| Crystal | Symmetry | System | Method | Remark | Result |
|---|---|---|---|---|---|
| cobalt aluminide | Pm3̄m | under uniaxial compression along [111], all other stress components relaxed | r2SCAN meta-GGA | - | lowest phonon frequency (over a small supercell's wavevectors without the translations, negative if imaginary, at 12% compressive strain) 4.99 THz |
| copper | Fm3̄m | uniaxial strain ⊥ (111), zero transverse strain | r2SCAN meta-GGA | past the first instability in r2SCAN | lowest phonon frequency (over a small supercell's wavevectors without the translations, negative if imaginary, at 15% tensile strain) 1.21 THz |
| gallium antimonide | F4̄3m | under equibiaxial tensile strain in the (100) plane, relaxed along the normal | r2SCAN meta-GGA | - | lowest phonon frequency (over a small supercell's wavevectors without the translations, negative if imaginary, at 14% biaxial strain) 1.43 THz |
| aluminum arsenide | F4̄3m | under equibiaxial tensile strain in the (110) plane, relaxed along the normal | r2SCAN meta-GGA | - | lowest phonon frequency (over a small supercell's wavevectors without the translations, negative if imaginary, at 14% biaxial strain) 2.52 THz |